Simulation summary

WS2/In2Se3-tet van der Waals heterostructure; r2SCAN+rVV10; binding energy 14.66 meV/Å²; spacing 3.464 Å; interface dipole 0.006 eV
SrZrO3/KTa0.5Nb0.5O3 on KTa0.5Nb0.5O3(001); a dielectric-dependent hybrid with spin–orbit coupling; hole barrier from the first layer into the second -0.333 eV; calculated first layer's gap 5.900 eV; calculated second layer's gap 3.288 eV
LiPd(10-11)/SrMg2Sb2(0001) junction; r2SCAN+rVV10 (remark: this method failed a lab check: work of separation); work of separation 1.41 J/m²
AlAs0.875P0.125/Ge on GaAs(110); HSE06 with spin–orbit coupling; hole barrier from the first layer into the second -1.310 eV; calculated first layer's gap 1.987 eV; calculated second layer's gap 0.711 eV
interface of ZnSe0.125Te0.875 with InAs, (110) orientation, at the in-plane lattice constant of InAs; HSE06 with spin–orbit coupling; hole barrier from the first layer into the second -0.160 eV; calculated first layer's gap 1.796 eV; calculated second layer's gap 0.300 eV
PtTe2 contact to ZnO(0001); r²SCAN; interface energy 1.12 J/m²
HfO2(010) (Pbca)/Fe(110) junction; r2SCAN+rVV10 (remark: an idealized interface; this method failed its lab check); inverse interface capacitance with frozen ions -1.7 m²/F; added equivalent oxide thickness with frozen ions -0.6 Å
ErSi contact to 4H-SiC(000-1); r²SCAN; interface energy 1.98 J/m²
AgMg(110) on SnO2(110) (rutile structure); r2SCAN+rVV10; spacing 1.38 Å
CuAl2 on Ge(001); r²SCAN; interface energy 0.82 J/m²
Ni2Ge(100)/ZrSe3(001); r2SCAN+rVV10 with HSE06 band edges (remark: this method failed a lab check: a barrier's change between two metals on one substrate); electron barrier 0.20 eV; hole barrier 0.75 eV
SiC(110) (F-43m)/Ga2AsP(112) [zincblende (110)] junction; r2SCAN+rVV10; work of separation 2.13 J/m²; shortest distance across 1.92 Å; interface dipole 0.21 eV